First-principles data

Hf2Ir2BiSb in #115 by r2SCAN-L -> excess enthalpy over a mechanical mixture of F-43m HfIrSb and F-43m HfIrBi 4.042 meV/atom